First-principles data

At the DFT (r2SCAN) level, AgScO2 in P3m1 (remark: doubtful: the cell is unstable against strain in DFT) shows a c11 of 133.7 GPa, a c12 of 93.80 GPa, a c13 of 69.95 GPa, a c33 of 134.6 GPa and a c44 of 0.27 GPa. According to WC, PtNi3Si4 in R3 has a calculated band gap Eg of 0.00 eV. According to DFT-PBEsol, CdPbO2 in P4mm (at 3 GPa) has a calculated lowest direct band-gap energy E_dir of 1.370 eV. At the DFT-PBEsol level, In2AlPSb2 in P3m1 shows a calculated band gap Eg of 0.00 eV. According to DFT-PBEsol, Co3Pd2Ge2Si3 in Cmmm (pressure: 2 GPa) has an a-axis length of 3.831 Å, a b-axis length of 25.57 Å, a c-axis length of 2.628 Å, a density ρ of 7.987 g/cm^3, an average nearest-neighbour interatomic distance of 2.377 Å and a shortest Ge–X distance (X in the first shell) of 2.360 Å. According to DFT (r2SCAN), C14 HfAl2 (+2% biaxial strain parallel to (0001)) has a mean biaxial stress (tension positive) of 5.355 GPa. At the r2SCAN+D3(BJ) level, PtSTe in P3m1 shows an a-axis length of 3.824 Å, a c-axis length of 4.926 Å, a density ρ of 9.441 g/cm^3, an average nearest-neighbour interatomic distance of 2.539 Å, a shortest S–X distance (X in the first shell) of 2.498 Å and a d_max from S to its first coordination shell of 2.498 Å. According to DFT-PBE, Li3SrAlTe4 in P-43m (biaxially strained by +2% in the (001) plane, cell otherwise fixed) has a harmonic mean of the directional hole effective masses of 0.847 m_e, an E(ε) − E(0) of 4.620 meV/atom and a mean biaxial stress (tension positive) of 1.271 GPa. At the DFT-PBE level, GeSi5C5Sn in P3m1 shows a mean density of states in a window of roughly ±0.4 eV centred on EF of 0.151 states/eV per atom. According to DFT (LDA), GeBi2Ga2Te7 in P-3m1 has a mean density of states in a window of roughly ±0.4 eV centred on EF of 0.368 states/eV per atom. According to DFT (LDA), ordered Si0.5Ge0.25Sn0.25 in Cm (uniaxially strained by -2.4% along [100]) has a mean atomic volume of 23.1 A^3/atom. At the DFT-PBEsol level, CdMnO2 in R-3m shows an average vF of 2.387 10⁵ m/s and a largest atomic spin magnetic moment of 4.336 Bohr magnetons. According to DFT (r2SCAN), PbZrSe3 in P6_3/mmc (lattice fixed to that of BaZrSe3) has an average nearest-neighbour interatomic distance of 2.873 Å and an average of the 12 shortest interatomic distances from the Pb site of 3.700 Å. According to PBE+D3(BJ), MgSn5O6 in P4mm (+2.4% biaxial strain parallel to (001)) has a harmonic mean of the directional hole effective masses of 1.715 m_e and a mean biaxial stress (tension positive) of 3.677 GPa. At the DFT-PBEsol level, AgCuIn2 in Pmm2 (remark: without LO-TO splitting) shows a highest Γ-point phonon frequency of 173 1/cm. According to hybrid DFT (HSE06), Ga2PN in P-4m2 has a calculated band gap Eg of 0.31 eV. In experiments on Si (Fd-3m), the smallest direct gap is 3.5 eV (single crystal, approximate). At the hybrid DFT (HSE06) level, 2H-Si shows a calculated lowest direct band-gap energy E_dir of 1.743 eV. According to DFT (LDA), ordered ZrS1.5Se0.5 in P3m1 (remark: doubtful: it includes the strain energy of another functional's geometry) has an enthalpy of formation of -1.60 eV/atom. According to DFT-PBE, FePt2Ni9 in P4/mmm (uniaxially strained by +1% along [001]) has an a-axis length of 3.608 Å, a c-axis length of 10.94 Å, a density ρ of 11.36 g/cm^3, an average nearest-neighbour interatomic distance of 2.525 Å, a shortest Ni–X distance (X in the first shell) of 2.498 Å and a d_max from Ni to its first coordination shell of 2.621 Å. At the SevenNet-l3i5 (machine-learned potential) level, AuBi2 in P6/mmm shows a mean atomic volume of 28.5 A^3/atom. At the hybrid DFT (HSE06) level, brucite MgH2O2 shows a calculated band gap Eg of 6.39 eV. At the DFT-PBEsol level, Hf3Zr2C4N in Cm shows a mean atomic volume of 12.3 A^3/atom. According to DFT-PBEsol, ScAsO4 in I41/a has an electron band mass of 0.83 m_e. At the AM05 level, La2YAlO6 in P-6m2 shows a calculated band gap Eg of 3.53 eV.